Calculated properties

The N-H pair (N$_\text{O}$–H$_\text{i}$) in c-In$_2$O$_3$ (total magnetic moment 1 μB for q = +1 and 0 μB for q = 0, metastable configuration at q = +1) was studied in HSE06 (remark: one charge is never the lowest (negative U); such values missed their lab check), where its emission width at 0 K (electron capture at charge +1) equals 0.49 eV.
Within r²SCAN+rVV10, the short-circuited Ru(0001)/Pca2_1-HfO$_2$(111)/Ru(0001) heterostructure (6 cation planes thick, hcp Ru strained to fit the film, abrupt single-domain model, polarization counted from cubic fluorite, with 1/2 O removed for each outermost cation at its top interface, polarized toward the top interface, at the interface that the polarization points away from) (remark: not checked against measurements) is found to have an areal density of contacts from the film's O to the electrode's Ru of 11.1 per nm², a shortest length of contacts from the film's O to the electrode's Ru of 1.98 Å, a mean length of contacts from the film's O to the electrode's Ru of 2.21 Å, an areal density of contacts from the film's Hf to the electrode's Ru of 33.4 per nm², a shortest length of contacts from the film's Hf to the electrode's Ru of 2.95 Å and a mean length of contacts from the film's Hf to the electrode's Ru of 3.43 Å.
Within PBEsol (partly with r²SCAN force constants) + T-matrix and Boltzmann transport, substitutional Re on the Mg site (Re$_\text{Mg}$) in Mg1 O1 (defect conc. 1E20/cm3, q = +2, 3 unpaired e⁻, excl. free-carrier scattering) (remark: the same calculation in r2SCAN missed its lab check on dopants that give free carriers; leaves out scattering by the defect's spin or reorientation) is found to have a lattice thermal conductivity at 300 K (with only the defect's mass change) of 42.1 W/(m K).
The C-vacancy pair (C$_\text{Al}$–Vac$_\text{Al}$) in α-Al$_2$O$_3$ (charge +3, C3 symmetry, local vibrational mode: the 2nd highest of 2, mostly of atoms other than the defect's C) was studied in HSE06 at r²SCAN's lattice (remark: its lab check passed, but had no case like this; the ground state's spin is unsure), where its harmonic wavenumber equals 1120 cm-1.
a bilayer of WSSe (S-W-Se from the bottom) on WSSe (Se-W-S from the bottom) sliding from AbA BcB to AbA CaC stacking (under a vertical pressure of 8 GPa, sites lettered from the bottom, anions in capitals) was studied in r²SCAN+rVV10 (remark: this method missed its lab check), where its width of a shear domain wall (Frenkel-Kontorova model) equals 2.23 nm.
The Hf-vacancy pair (Hf$_\text{Ge}$–Vac$_\text{O}$) in α-quartz GeO$_2$ (P3$_1$21) (defect charge of +2) was studied in r2SCAN (remark: such values missed their lab check), where its initial-state O 1s binding-energy shift from the perfect crystal (one atom 3.2 Å from the defect's centre) equals 1.17 eV, its initial-state O 1s binding-energy shift from the perfect crystal (one atom 3.6 Å from the defect's centre) equals 0.72 eV, its initial-state O 1s binding-energy shift from the perfect crystal (one atom 3.7 Å from the defect's centre) equals 0.85 eV, its initial-state Ge 2p binding-energy shift from the perfect crystal (one atom 3.9 Å from the defect's centre) equals 1.04 eV, its initial-state O 1s binding-energy shift from the perfect crystal (one atom 4.5 Å from the defect's centre) equals 1.55 eV and its initial-state Ge 2p binding-energy shift from the perfect crystal (one atom 4.7 Å from the defect's centre) equals 0.97 eV.
Within PBEsol, Co (P6$_3$/mmc) (uniaxial tension along [0001] superimposed on a constant hydrostatic pressure of 8 GPa, other stress components relaxed, stress and strain relative to the hydrostatic state) (remark: past the first instability in PBEsol) is found to have a shortest Co-Co distance (among the unstrained crystal's neighbours, at the highest stress) of 2.35 Å and a longest Co-Co distance (among the unstrained crystal's neighbours, at the highest stress) of 2.85 Å.
Within RPBE on r²SCAN geometries, vacancy-mediated Sn diffusion in B2 Hf1 (P6/mmm) (Hf-site substitutional–vacancy pair, vacancy also on the Hf site) (remark: not checked against measurements; may not be converged with the cell's size) is found to have a solute-vacancy binding energy (positive if they attract) of 0.53 eV.
Within HISS + transition-state theory with a kT/h prefactor, a near-interface oxygen vacancy in the a-Al$_2$O$_3$/ZnO(11-20) stack (0.5 Å into the ZnO from interface 1, total charge +2, reaction: H in the O vacancy + H on a nearby anion → the vacancy + H2) (remark: one path at one site in one model; the reactants have a lower arrangement; not checked against measurements) is found to have a log10 of the zero-point-corrected forward rate per second (at 125 °C) of 1.2 and a log10 of the zero-point-corrected forward rate per second (at 400 °C) of 6.2.
Within PW6B95-D3(BJ)//ωB97X-D3(BJ), an intermediate in the homogeneous gas-phase conversion of PtF$_5$I and HI into PtF$_4$I$_2$ and HF via protolysis (triplet, whose only reacting bonds are the old Pt-F and the new H-F) (remark: not checked against measurements; strong spin-orbit coupling is left out) is found to have an enthalpy at 298 K relative to the separated reactants of -197.7 kJ/mol.
the reaction Al(C2H5)2(Cp)* → Al(C2H5)2* + (Cp)* on Al/Ir-terminated IrAl(110) was studied in rev-vdW-DF2 (remark: this method missed its lab check; an adsorbate's ring lies on the surface, and has nearly left its metal), where its activation barrier from the adsorbed reactant equals 0.80 eV.
Within RPBE, one Ag adatom on the Ir(111) surface biaxially compressed by 1.5% (remark: not checked against measurements) is found to have a hopping diffusion barrier in the easiest direction of 0.080 eV.